r2SCAN gives CaPdNpSe3 (P21/m) a net moment of 0.60 μB per atom.

r2SCAN gives hafnium manganese boride (HfMn<sub>4</sub>B<sub>2</sub>) (Cmmm, No. 65) a net moment of 0.00 μB per atom.

r2SCAN predicts that Yb<sub>2</sub>CuGe<sub>4</sub>O<sub>12</sub> (P-1, No. 2) has a net moment of 0.05 μB per atom.

r2SCAN gives FePt6Zn5 (Immm) a net moment of 0.00 μB per atom.

r2SCAN gives the Hf-Co-Ir compound HfCoIr (Imma, No. 74) a net moment of 0.60 μB per atom.

r2SCAN+U gives thallium cobalt fluoride (TlCoF<sub>4</sub>) (C2/c, No. 15) a net moment of 0.00 μB per atom.

r2SCAN+rVV10 predicts that C12H16CuN2O8 (P-1) has a net moment of 0.03 μB per atom.

r2SCAN gives LuPa2O6 (Immm) a net moment of 0.11 μB per atom.

r2SCAN gives the Y-Co-Zn compound Y<sub>3</sub>CoZn (P-1, No. 2) a net moment of 0.00 μB per atom.

r2SCAN predicts that Zr4MoAu3 (P4/mmm) has a net moment of 0.00 μB per atom.

r2SCAN+U gives americium vanadium oxide (Am<sub>2</sub>VO<sub>4</sub>) (I4/mmm, No. 139) a net moment of 0.00 μB per atom.

r2SCAN gives the Sr-Sc-Mg compound SrSc<sub>2</sub>Mg<sub>9</sub> (R-3m, No. 166) a net moment of 0.06 μB per atom.

r2SCAN+U predicts that Tl3Cu2HgF9 (C2) has a net moment of 0.00 μB per atom.

r2SCAN gives AgCuInCl6 (C2) a net moment of 0.11 μB per atom.

r2SCAN gives the Ti-Ni-Zn compound Ti<sub>5</sub>Ni<sub>2</sub>Zn<sub>4</sub> (Pbam, No. 55) a net moment of 0.16 μB per atom.

r2SCAN predicts that ordered Fe<sub>2</sub>Ga<sub>0.5</sub>Al<sub>2.5</sub> (Pmmm, No. 47) has a net moment of 0.00 μB per atom.